DFT results

We ran DD-r2SCAN on the Zr_Al–Zr_Al pair in alpha-alumina (R-3c) (most favourable atomic arrangement for each defect charge) (remark: the supercell may bias an open shell's anisotropy; not checked against measurements) and found that its minimum principal component of the elastic dipole tensor, charge state +1, Fermi level at the valence band maximum (positive for expansion) is 34.9 eV, its intermediate principal value of the force dipole tensor (elastic dipole, positive for dilation of the crystal) in the +1 charge state, EF at the valence band top is 40.1 eV and its maximum principal elastic dipole, charge +1, EF − E_VBM = 0 (positive for expansion) is 40.1 eV. We ran HSE06 hybrid DFT on the La_Hf–Cu_i pair in monoclinic hafnium oxide (P21/c) (most favourable atomic arrangement for each defect charge) (remark: not checked against measurements) and found that its minimum principal component of the elastic dipole tensor, charge state +2, Fermi level at the valence band maximum (positive for expansion) is 26.3 eV, its intermediate principal value of the force dipole tensor (elastic dipole, positive for dilation of the crystal) in the +2 charge state, EF at the valence band top is 31.0 eV and its maximum principal elastic dipole, charge +2, EF − E_VBM = 0 (positive for expansion) is 32.1 eV. When the F_C–Si_C pair in 4H-silicon carbide (most favourable atomic arrangement for each defect charge) is calculated with HSE06 hybrid DFT (remark: not checked against measurements), the minimum principal component of the elastic dipole tensor, charge state +3, Fermi level at the valence band maximum (positive for expansion) is 23.9 eV, the intermediate principal value of the force dipole tensor (elastic dipole, positive for dilation of the crystal) in the +3 charge state, EF at the valence band top is 27.2 eV and the maximum principal elastic dipole, charge +3, EF − E_VBM = 0 (positive for expansion) is 38.4 eV. When the Ag_Zn–Na_Zn pair in ZnO (zinc oxide) (most favourable atomic arrangement for each defect charge) is calculated with DD-r2SCAN (remark: not checked against measurements), the minimum principal component of the elastic dipole tensor, charge state -1, Fermi level at the valence band maximum (positive for expansion) is 8.0 eV, the intermediate principal value of the force dipole tensor (elastic dipole, positive for dilation of the crystal) in the -1 charge state, EF at the valence band top is 10.8 eV and the maximum principal elastic dipole, charge -1, EF − E_VBM = 0 (positive for expansion) is 12.5 eV. We ran r2SCAN meta-GGA on Sc on Ga's site next to a vacancy of Ga in zinc-blende GaP (F-43m) (in the lowest form on its migration path) (remark: a rival form or path lies close; not checked against measurements) and found that its minimum principal component of the elastic dipole tensor, charge state -3, Fermi level at the valence band maximum (positive for expansion) is -2.3 eV, its intermediate principal value of the force dipole tensor (elastic dipole, positive for dilation of the crystal) in the -3 charge state, EF at the valence band top is 0.3 eV and its maximum principal elastic dipole, charge -3, EF − E_VBM = 0 (positive for expansion) is 0.6 eV. When the La_Zr–Si_Zr pair in baddeleyite (zirconia) (most favourable atomic arrangement for each defect charge) is calculated with DD-r2SCAN (remark: not checked against measurements), the minimum principal component of the elastic dipole tensor, charge state -1, Fermi level at the valence band maximum (positive for expansion) is -0.3 eV, the intermediate principal value of the force dipole tensor (elastic dipole, positive for dilation of the crystal) in the -1 charge state, EF at the valence band top is 19.1 eV and the maximum principal elastic dipole, charge -1, EF − E_VBM = 0 (positive for expansion) is 22.2 eV. When the Y_Zr–V_O pair in ordered Hf0.5Zr0.5O2 (Pc) (atomically ordered alloy, global-minimum geometry for each charge state q) is calculated with r2SCAN meta-GGA (remark: the supercell may bias an open shell's anisotropy; not checked against measurements), the minimum principal component of the elastic dipole tensor, charge state +2, Fermi level at the valence band maximum (positive for expansion) is 3.5 eV, the intermediate principal value of the force dipole tensor (elastic dipole, positive for dilation of the crystal) in the +2 charge state, EF at the valence band top is 6.5 eV and the maximum principal elastic dipole, charge +2, EF − E_VBM = 0 (positive for expansion) is 11.7 eV. When the Hf_Al–V_La pair in rhombohedral perovskite lanthanum aluminate (most favourable atomic arrangement for each defect charge) is calculated with HSE06 hybrid DFT (remark: rough, as the host's stress is far from linear; the supercell may bias an open shell's anisotropy; not checked against measurements), the minimum principal component of the elastic dipole tensor, charge state -1, Fermi level at the valence band maximum (positive for expansion) is 6.7 eV, the intermediate principal value of the force dipole tensor (elastic dipole, positive for dilation of the crystal) in the -1 charge state, EF at the valence band top is 23.1 eV and the maximum principal elastic dipole, charge -1, EF − E_VBM = 0 (positive for expansion) is 23.9 eV.